Hf2CuAs (space group P21/m) / DFT (r2SCAN) / stiffness matrix element C46 17.2 GPa
bismuth copper sulfide BiCu2S3 (space group Fdd2, no. 43) / DFT (r2SCAN) / stiffness matrix element C11 75.7 GPa / stiffness matrix element C12 47.7 GPa / stiffness matrix element C13 42.5 GPa / stiffness matrix element C22 114 GPa / stiffness matrix element C23 69.6 GPa / stiffness matrix element C33 58.0 GPa
BaSr6Mg intermetallic (space group Amm2, no. 38) / DFT (r2SCAN) / stiffness matrix element C11 19.7 GPa / stiffness matrix element C12 8.1 GPa / stiffness matrix element C13 11.2 GPa / stiffness matrix element C22 24.6 GPa / stiffness matrix element C23 -0.1 GPa / stiffness matrix element C33 26.8 GPa
gold indium antimonide Au5InSb (space group P4/mmm, no. 123) / DFT (r2SCAN) / stiffness matrix element C11 119 GPa / stiffness matrix element C12 99.3 GPa / stiffness matrix element C13 98.6 GPa / stiffness matrix element C33 130 GPa / stiffness matrix element C44 19.4 GPa / stiffness matrix element C66 21.1 GPa
Y3Ag3TeS8 (space group R-3m) / DFT (r2SCAN) / stiffness matrix element C11 119 GPa / stiffness matrix element C12 45.3 GPa / stiffness matrix element C13 40.1 GPa / stiffness matrix element C33 69.5 GPa / stiffness matrix element C44 6.5 GPa / stiffness matrix element C14 1.8 GPa
C15 SrAl2 / DFT (r2SCAN) / stiffness matrix element C11 105 GPa / stiffness matrix element C12 25.0 GPa / stiffness matrix element C44 40.7 GPa
KMoO2(PO4) (space group Fddd, no. 70) / DFT (r2SCAN) / stiffness matrix element C44 14.1 GPa / stiffness matrix element C55 40.7 GPa / stiffness matrix element C66 16.5 GPa
Tb4Mg3Co2 intermetallic (space group P2/m, no. 10) / DFT (r2SCAN) / stiffness matrix element C46 -3.2 GPa
Ca2MgSbN (space group P4/mmm, no. 123) / DFT (r2SCAN) / stiffness matrix element C11 139 GPa / stiffness matrix element C12 17.2 GPa / stiffness matrix element C13 41.3 GPa / stiffness matrix element C33 136 GPa / stiffness matrix element C44 69.8 GPa / stiffness matrix element C66 45.1 GPa
SnAsSe4 (space group C2/m, no. 12) / r²SCAN+rVV10 / stiffness matrix element C11 28.6 GPa / stiffness matrix element C12 19.8 GPa / stiffness matrix element C13 24.9 GPa / stiffness matrix element C22 101 GPa / stiffness matrix element C23 34.2 GPa / stiffness matrix element C33 79.9 GPa
BaCdAs2O7 (space group P-1, no. 2) / DFT (r2SCAN) / stiffness matrix element C11 144 GPa / stiffness matrix element C12 41.2 GPa / stiffness matrix element C13 51.0 GPa / stiffness matrix element C22 116 GPa / stiffness matrix element C23 33.0 GPa / stiffness matrix element C33 97.7 GPa
Ga2TaSbO8 (space group Cmmm, no. 65) / DFT (r2SCAN) / stiffness matrix element C44 120 GPa / stiffness matrix element C55 101 GPa / stiffness matrix element C66 52.1 GPa
RhSbS4 (space group C2/m, no. 12) / r²SCAN+rVV10 / stiffness matrix element C44 67.9 GPa / stiffness matrix element C55 18.0 GPa / stiffness matrix element C66 11.5 GPa / stiffness matrix element C15 -1.8 GPa / stiffness matrix element C25 -3.0 GPa / stiffness matrix element C35 -26.7 GPa
Ba3CaP2N6 (space group P-3m1, no. 164) / DFT (r2SCAN) (remark: elastically unstable) / stiffness matrix element C11 168 GPa / stiffness matrix element C12 55.4 GPa / stiffness matrix element C13 40.6 GPa / stiffness matrix element C33 84.4 GPa / stiffness matrix element C44 -26.7 GPa / stiffness matrix element C14 -7.4 GPa
strontium copper rhodium oxide Sr2CuRh3O8 (space group Cm, no. 8) / DFT (r2SCAN) / stiffness matrix element C11 191 GPa / stiffness matrix element C12 109 GPa / stiffness matrix element C13 71.7 GPa / stiffness matrix element C22 221 GPa / stiffness matrix element C23 81.9 GPa / stiffness matrix element C33 177 GPa
Ba2AgSbO6 (space group I4/m, no. 87) / DFT (r2SCAN) / stiffness matrix element C16 0.7 GPa
calcium silver copper fluoride Ca2AgCuF8 (space group P-1, no. 2) / DFT (r2SCAN) / stiffness matrix element C11 94.0 GPa / stiffness matrix element C12 41.1 GPa / stiffness matrix element C13 52.9 GPa / stiffness matrix element C22 126 GPa / stiffness matrix element C23 43.9 GPa / stiffness matrix element C33 93.2 GPa
CoAs (space group Pnma) / DFT (r2SCAN) / stiffness matrix element C11 288 GPa / stiffness matrix element C12 127 GPa / stiffness matrix element C13 115 GPa / stiffness matrix element C22 273 GPa / stiffness matrix element C23 100 GPa / stiffness matrix element C33 226 GPa
YbPdAl2 intermetallic (space group Cmcm, no. 63) / DFT (r2SCAN) / stiffness matrix element C11 155 GPa / stiffness matrix element C12 66.2 GPa / stiffness matrix element C13 78.1 GPa / stiffness matrix element C22 94.4 GPa / stiffness matrix element C23 39.0 GPa / stiffness matrix element C33 123 GPa
copper cadmium germanium sulfide (space group I-42m, no. 121) / DFT (r2SCAN) / stiffness matrix element C11 105 GPa / stiffness matrix element C12 68.9 GPa / stiffness matrix element C13 64.0 GPa / stiffness matrix element C33 95.6 GPa / stiffness matrix element C44 40.5 GPa / stiffness matrix element C66 44.4 GPa
ZnInGaTeSe3 (space group P1, no. 1) / r²SCAN+rVV10 / stiffness matrix element C44 32.3 GPa / stiffness matrix element C55 31.8 GPa / stiffness matrix element C66 28.2 GPa / stiffness matrix element C14 -0.1 GPa / stiffness matrix element C15 -4.4 GPa / stiffness matrix element C16 2.3 GPa
BaCuZn2F8 (space group P-1) / DFT (r2SCAN) / stiffness matrix element C24 -11.0 GPa / stiffness matrix element C25 2.5 GPa / stiffness matrix element C26 -14.2 GPa / stiffness matrix element C34 -7.4 GPa / stiffness matrix element C35 -2.8 GPa / stiffness matrix element C36 -3.3 GPa
ZrTaPt4 (space group C2/m) / DFT (r2SCAN) / stiffness matrix element C46 -16.4 GPa
Ta2Ni3Pt2 (space group C2/m) / DFT (r2SCAN) / stiffness matrix element C44 134 GPa / stiffness matrix element C55 93.2 GPa / stiffness matrix element C66 134 GPa / stiffness matrix element C15 -15.5 GPa / stiffness matrix element C25 7.0 GPa / stiffness matrix element C35 1.2 GPa
TiGeSi (space group Cmcm, no. 63) / DFT (r2SCAN) / stiffness matrix element C44 109 GPa / stiffness matrix element C55 121 GPa / stiffness matrix element C66 89.5 GPa
SrAuAl intermetallic (space group P2_13, no. 198) / DFT (r2SCAN) / stiffness matrix element C11 70.4 GPa / stiffness matrix element C12 47.5 GPa / stiffness matrix element C44 22.9 GPa
titanium iridium telluride Ti3IrTe8 (space group R-3m, no. 166) / r²SCAN+rVV10 / stiffness matrix element C11 75.6 GPa / stiffness matrix element C12 22.8 GPa / stiffness matrix element C13 12.6 GPa / stiffness matrix element C33 37.6 GPa / stiffness matrix element C44 9.6 GPa / stiffness matrix element C14 0.3 GPa
magnesium manganese sulfide Mg4MnS5 (space group C2/m, no. 12) / DFT (r2SCAN) / stiffness matrix element C44 56.2 GPa / stiffness matrix element C55 54.9 GPa / stiffness matrix element C66 53.0 GPa / stiffness matrix element C15 0.9 GPa / stiffness matrix element C25 1.9 GPa / stiffness matrix element C35 -2.8 GPa
CoSb2O3Br2 (space group P-1, no. 2) / r²SCAN+U+rVV10 / stiffness matrix element C44 3.4 GPa / stiffness matrix element C55 14.4 GPa / stiffness matrix element C66 15.6 GPa / stiffness matrix element C14 2.2 GPa / stiffness matrix element C15 -1.5 GPa / stiffness matrix element C16 -8.4 GPa
ScMgPt2 intermetallic (space group P4/mmm, no. 123) / DFT (r2SCAN) / stiffness matrix element C11 182 GPa / stiffness matrix element C12 150 GPa / stiffness matrix element C13 94.4 GPa / stiffness matrix element C33 249 GPa / stiffness matrix element C44 57.8 GPa / stiffness matrix element C66 86.3 GPa
platinum indium arsenide Pt5InAs (space group P4/mmm, no. 123) / DFT (r2SCAN) / stiffness matrix element C11 280 GPa / stiffness matrix element C12 192 GPa / stiffness matrix element C13 163 GPa / stiffness matrix element C33 296 GPa / stiffness matrix element C44 64.2 GPa / stiffness matrix element C66 100 GPa
BaSb2S4 (space group Cmcm, no. 63) / r²SCAN+rVV10 / stiffness matrix element C44 19.9 GPa / stiffness matrix element C55 27.3 GPa / stiffness matrix element C66 48.7 GPa